First-principles data

* Si(100)-(2×1) slab fully H-capped at the dimers, one H per dimer atom, etch step (*Si)2Si(OH)2 + H2O(g) + H2O(g) → (*Si)Si(OH)3 + *SiH + H2O(g) (H2O breaking the Si-Si back bond, with a second H2O as the proton's relay; once the site has reacted with 1 H2O), 1.18 nm² surface cell: transition-state theory on RPBE//r²SCAN+rVV10 (remark: r2SCAN+rVV10 missed its lab check on barriers) log10 of the rate coefficient in s⁻¹ for crossing the activation barrier from the adsorbed state, 25 °C -18.4, log10 of the rate coefficient in s⁻¹ for crossing the activation barrier from the adsorbed state, 250 °C -5.8
* OH-covered SiO₂ (101) surface (α-cristobalite model) with 4.9 (Si-O)3Si-OH groups per nm², etch step (*O)3Si(OH) + HF(g) + H2O(g) → (*O)2SiF(OH) + *OH + H2O(g) (HF breaking the Si-O back bond, with H2O as the proton's relay), 1.63 nm² surface cell: transition-state theory on ωB97M-V//r²SCAN+rVV10 (remark: r2SCAN+rVV10 missed its lab check on barriers; the products lie above the transition state) log10 of the rate coefficient in s⁻¹ for crossing the activation barrier from the adsorbed state, 25 °C -7.7, log10 of the rate coefficient in s⁻¹ for crossing the activation barrier from the adsorbed state, 250 °C 0.4, log10 of the rate coefficient in s⁻¹ for crossing the activation barrier from the adsorbed state, 600 °C 4.7
* β-Si₃N₄(0001) surface with 6.0 NH₂/nm² and 6.0 NH/nm², reaction N-InMe2* + NH3 → N-InMe(NH2)* + CH4 (co-reactant's ligand exchange; following N-H* + InMe3 → N-InMe2* + CH4; the grafted In is bonded to one N and two NH2 of the surface), 1.50 nm² surface cell: transition-state theory on ωB97M-V//r²SCAN+rVV10 (remark: r2SCAN+rVV10 missed its lab check on barriers) lg(k/s⁻¹), adsorbed state → TS, at 300 °C 0.5, lg(k/s⁻¹), adsorbed state → TS, at 400 °C 2.2
* Ru(0001) with 8.9 F/nm² on the terrace, etch step *RuOF2 + *F → RuOF3(g) (the Ru is an adatom, and takes F from the terrace), 1.01 nm² surface cell: transition-state theory on r²SCAN+rVV10 (remark: not checked against measurements; the products lie above the transition state) log10 k for crossing the barrier at 25 °C (k in s⁻¹) 8.1, log10 k for crossing the barrier at 250 °C (k in s⁻¹) 10.3, log10 k for crossing the barrier at 600 °C (k in s⁻¹) 11.4
* Mo(110) with 0.9 F/nm² on the terrace, etch step *MoOF + *F → MoOF2(g) (the Mo is an adatom, and takes F from the terrace), 1.12 nm² surface cell: transition-state theory on rev-vdW-DF2//r²SCAN+rVV10 (remark: not checked against measurements; the products lie above the transition state) log10 k for crossing the barrier at 25 °C (k in s⁻¹) -0.5, log10 k for crossing the barrier at 250 °C (k in s⁻¹) 5.3, log10 k for crossing the barrier at 600 °C (k in s⁻¹) 8.4
* clean AlN(11-20), reaction Ge (adatom) + Al (top layer) → Ge (top layer) + Al (adatom) (an adatom's exchange into the top layer), 1.07 nm² cell: transition-state theory on RPBE//r²SCAN+rVV10 (remark: not checked against measurements; a higher saddle may lie on the way) log10 k (k in s⁻¹) at 1100 °C 4.0, log10 k (k in s⁻¹) at 1350 °C 5.4, log10 k (k in s⁻¹) at 1600 °C 6.5
* H-terminated Si(001)-(2×1) except at the reaction site, reaction SiH2Cl* + H* → SiH2* + HCl(g) (elimination from an adsorbed fragment; the group's Cl leaves with the other site's H) at the two atoms of one dimer (Ge-SiH2Cl and Ge-H), 2.36 nm² surface cell: transition-state theory on r²SCAN+rVV10 (remark: not checked against measurements; a lower path may exist) log10 k (s⁻¹) for barrier crossing from the initial state of the path, 400 °C -7.8, log10 k (s⁻¹) for barrier crossing from the initial state of the path, 600 °C -2.9, log10 k (s⁻¹) for barrier crossing from the initial state of the path, 800 °C 0.2, log10 k (s⁻¹) for barrier crossing from the initial state of the path, 1000 °C 2.3
* hydroxylated α-Al₂O₃(0001) with 15.3 bridging OH/nm², reaction O-H* + O-ZrCl3* → (O)2ZrCl2* + HCl (later ligand exchange; following O-H* + ZrCl4 → O-ZrCl3* + HCl; the grafted Zr is bonded to one O and two OH of the surface), 1.37 nm² surface cell: transition-state theory on rev-vdW-DF2//r²SCAN+rVV10 (remark: r2SCAN+rVV10 missed its lab check on barriers; other bonds change too; the products lie above the transition state) log10 k (k in s⁻¹) at 100 °C -5.8, log10 k (k in s⁻¹) at 200 °C -1.8, log10 k (k in s⁻¹) at 300 °C 0.9, log10 k (k in s⁻¹) at 400 °C 2.7